Calculated properties

[r2SCAN+rVV10] Fm-3m Ca(111) on P63/mmc Er(0001): work of separation = 1.52 J/m², shortest distance across = 3.39 Å, contact potential = -0.396 eV
[r2SCAN+rVV10] In (001) on AlGaN2 (100) [wurtzite (11-20)], lattice match 2 (remark: this method failed a lab check: work of separation): work of separation = 1.25 J/m²